Computed values

Crystal; Space group; Case; Functional; Remark; Result
H-terminated Ge(100)-(2×1) (one H per dimer atom); -; "etch step (*Ge)2GeI2 → the surface without it + GeI2(g) (GeI2 leaving; once the site has reacted with 1 HI), cell area 1.28 nm²"; HSE06-D3(BJ)//r2SCAN+rVV10; not checked against measurements; E(adsorbed products) − E(reactants), before desorption 1.73 eV
4H-SiC; P63mc; Al on C's site, 4H polytype, hexagonal (h) C site, charge +3, 2 unpaired electrons, Al relaxed off the site, like an interstitial beside a vacancy, no free-carrier scattering, 1e20 defects/cm³, averaged over directions; r2SCAN + T-matrix and Boltzmann transport; "this method missed its lab check on dopants that give free carriers; the defect's scattering is probably a little low; leaves out scattering by the defect's spin or reorientation"; "relative decrease in lattice thermal conductivity κL at 300 K 64 %; defect-induced thermal resistivity at 300 K 4.2 m K/kW"
fluorinated (1̄11) surface of monoclinic HfO₂ with 18.3 fluorine atoms per square nanometer; -; one impact of a neutral 50 eV Ar atom, incident along the normal, on a line that passes 1.88 Å from F 1.8 Å above the top and 1.18 Å from F 1.2 Å above the top, slab at 0 K; PBEsol on r2SCAN geometries; "not checked against measurements; one trajectory, not a mean"; post-impact energy of the relaxed slab and all species leaving it, kinetic energy excluded, with respect to the original slab and the isolated projectile 6.74 eV
α-Al₂O₃; -; Cl-Hf pair (Cl_O–Hf_Al), ground-state configuration in each charge state; DFT-r2SCAN; "the pair may not be bound; not checked against measurements"; "lowest of the three principal elastic dipole components, charge +2, Fermi level pinned to the VBM (positive = lattice dilation) 25.4 eV; P2 (principal elastic dipole components ordered P1 ≤ P2 ≤ P3, positive = expansive), q = +2, EF = E_VBM 32.4 eV; largest elastic dipole eigenvalue at charge +2, Fermi energy at the valence-band maximum (positive if the lattice expands) 44.6 eV"
amorphous Ta2O5 with 4.7 OH per nm²; -; "N atom (in C4H14N2OZr; bonded to 2 C and Zr; accepting an H bond from O) of the adsorbed product of the step O-Zr(NMe2)3* + H2O → O-Zr(NMe2)2(OH)* + HNMe2 (earlier: Zr(NMe2)4 binds at O-H and loses NMe2 as HNMe2), coverage 0.79 per nm²"; HSE06 ΔSCF on r2SCAN+rVV10 geometries; "its lab check passed, but had no case like this; one small patch, and a learned potential made the glass; the surface is metastable, as it has a lower form; one NMe2 had taken a further hydrogen beforehand, which the equation doesn't show; the product may have lower forms"; EB(N 1s) (adsorbate-free surface E_vac = 0, calibrated to one experimental line) 403.00 eV
NiCl adsorbed on Si-terminated NiSi2(111) precovered with 7.8 H per nm²; -; 1.15 nm² cell; r2SCAN+rVV10//rev-vdW-DF2; "the same calculation in rev-vdW-DF2 missed its lab check on clean surfaces; an adsorbed state may be short-lived"; "formation energy relative to Ni(s), HCl(g) and H₂(g) -0.43 eV; weakening of adsorption relative to the clean surface (positive if weaker) 0.99 eV"
H_i near the Al₂SiO₅/GaN(0001) interface; -; depth 2.8 Å in amorphous Al₂SiO₅ from interface 2 (N-polar (0001̄) GaN/a-Al₂SiO₅), q = +1: bonded to 1 O, q = -1: bonded to 1 Al; HISS; "one site in one model; its depth differs with its charge; the same calculation in HSE06 missed its lab check"; effective electron correlation energy, U_eff, of the defect in charge state 0 -3.99 eV
cleavage of the Sn–O bond by aqueous F⁻ in the Sn(OH)₃-OSn(OH)₃ cluster model of SnO₂; -; 1 M etchant, 4 more waters treated explicitly, bond from the metal to the incoming group forms first; ωB97M-V/SMD//B3LYP-D4; "this method missed its lab check; the metal has fewer neighbors than in many solids, so may react far more easily than its film; the metal may hold too few waters; ωB97M-V's barriers on metals are below measured ones; forms with a further bridge, which can be much lower, were left out"; "Δ‡G at 25 °C (greatest increase from the reactants or any preceding local minimum) 55.8 kJ mol⁻¹; decadic logarithm of the Eyring–Polanyi rate per bond in s⁻¹ at 25 °C with etchant at 1 mol dm⁻³ 3.0"
(101)-oriented α-cristobalite SiO₂ with a single-silanol surface concentration of 4.9 × 10¹⁴ cm⁻²; -; "Sb atom (in C4H12N2Sb; bonded to 2 N, and to O of the surface) of the adsorbed product of the step O-H* + Sb(NMe2)3 → O-Sb(NMe2)2* + HNMe2, adsorbed at an areal density of 0.61/nm²"; r2SCAN ΔSCF on r2SCAN+rVV10 geometries; "not checked against measurements; the product may have lower forms"; initial-state part of the Sb 3d5/2 shift (relative to Sb bonded to 3 N in gaseous Sb(NMe2)3) 1.41 eV
the aqueous oxidation of the Si-Ge bond of Si(OH)F2-GeH3 (a cluster model of SiGe) by HO2⁻; -; 3 further explicit waters, etchant at 1 mol/L, multistep oxidation; r2SCAN-D4/SMD//B3LYP-D4; "this method missed its lab check; the change with temperature is unreliable; another of the molecules may react from a side branch more easily; rough, as its top isn't a saddle; ωB97M-V's barriers for Ge and SiGe are far above those from measured etch rates"; decadic logarithm of the Eyring–Polanyi rate per bond in s⁻¹ at 80 °C with etchant at 1 mol dm⁻³ 6.4
pristine Al(111); -; ordered monolayer of the thiol C6H6S (R-SH → RS* + ½ H2, R = phenyl), 3.63 × 10¹⁴ molecules/cm², 1 per cell; rev-vdW-DF2; "not checked against measurements; a thicker slab binds a little more weakly"; "monolayer formation energy per molecule from the uncoated substrate and the vapor (negative values favorable) -1.44 eV; area-normalised energy of reaction between the uncoated substrate and the vapour (negative when exothermic) -5.2 eV/nm²"
F-covered monoclinic ZrO₂(1̄11), 18.0 F atoms/nm²; -; "ligand transfer F* + AlCl(CH3)2 → Cl* + AlF(CH3)2, which hands Cl to a top Zr atom (originally bonded to 5 F and 3 O; already with 1 Cl in place of as many F), 1.33 nm² supercell"; HSE06-D3(BJ)//r2SCAN+rVV10; "not checked against measurements; the starting surface has a lower form; the surface is metastable, as it has a lower form"; lowest bound-state energy found, referenced to the separated reactants -2.04 eV